{"formula": "monoclinic RbHSe", "sg": "P21/m, no. 11", "xc": "r²SCAN", "remark": "without LO-TO splitting", "highest optical phonon frequency at Γ [1/cm]": 2382}